Formula; Symmetry; Functional; Remark; Debye characteristic temperature from elastic data [K]
ScGaO3; C2/m; SevenNet-0 (machine-learned potential); -; 529.8
InZnSiN₃; Cc; PET-OMat-S (machine-learned potential); -; 556.5
AlGa₂F₉; P3̄m1; DFT-PBEsol; -; 593.1
PdNiBi₂; P3̄m1; DFT-PBE; -; 194.6
Sn₃SiS₈; C2; PET-OMat-S (machine-learned potential); -; 206.5
Li₂N₂S₃O₃; C2; MACE-MPA-0 (machine-learned potential); -; 313.7
Mg₂CuAg₃; R3̄m; EAM (force field); -; 261.8
BaPbS₂; P2₁/c; PET-OMat-S (machine-learned potential); -; 175.4
TiAg₃; Imm2; EAM (force field); -; 249.8
Cs₄RbCa₂As₃; I4/mmm; PET-MAD-S 1.6+D3(BJ) (machine-learned potential); -; 176.5
GaAl₃PSb₃; Cm; PET-MAD-S 1.6 (machine-learned potential); -; 301.8
W6Mo; C2/m; DFT-PBEsol; -; 389.2
InGa3Al2P6; C2; MACE-MPA-0 (machine-learned potential); -; 403.8
CoIrNi₂Si₈; R3̄m; DFT-r2SCAN; -; 482.2
YLuSi₂O₇; C2; SevenNet-l3i5 (machine-learned potential); -; 498.8
HfZrTi₂O₈; Pm; DFT-PBEsol; -; 314.8
ScInO₃; C2/m; MACE-MPA-0 (machine-learned potential); -; 422.8
Cd₂HgZn₂S₅; R3m; DFT-PBE; -; 235.9
Ge₄Te₃Se; R3m; MACE-MPA-0 (machine-learned potential); -; 177.0
Cs₂FI; P4/mbm; DFT-PBEsol; -; 116.7
InGa₃Sb₄; Pmm2; MACE-MPA-0 (machine-learned potential); -; 219.3
BaSrHfTiO₆; Pmm2; DFT-r2SCAN; -; 525.4
RbK₂AuO; P4/mmm; MACE-MPA-0 (machine-learned potential); -; 168.9
MgZn₃Cd₆In₆; P1; PET-OMat-S (machine-learned potential); -; 126.4
CaGeSi; R3m; DFT-PBE; -; 410.5
SiGeC2; P-4m2; DFT-PBE; -; 876.5
Cd₄SnSiO₈; P2/m; SevenNet-l3i5 (machine-learned potential); -; 370.1
In₄PAs₂Sb; Pmm2; DFT-PBE; doubtful; 230.7
LuGaO3; R3c; DFT-r2SCAN; -; 437.7
Si₅C₃SnGe; Cm; PET-OMat-S (machine-learned potential); -; 523.1
SnPbS₂; P4/mmm; SevenNet-0 (machine-learned potential); -; 208.4
MnFeNi₂Pt₄; I4/mmm; PET-OMat-S (machine-learned potential); -; 336.9